* O-MoOF<sub>3</sub>*-bearing amorphous SiO<sub>2</sub> surface with 4.1 OH per nm², made by O-H* + MoOF<sub>4</sub> → O-MoOF<sub>3</sub>* + HF, reaction MoOF3* + H2 → MoHF3(OH)*, 1.45 nm² cell, gas at 10 Pa: transition-state theory on ωB97M-V//r²SCAN+rVV10 (remark: not checked against measurements; one patch of a glass that a learned potential made; the slab has a lower form; with estimated vibrations) log10 of the first-order rate constant for reaction of the adsorbed species, in s⁻¹, at 250 °C -15.0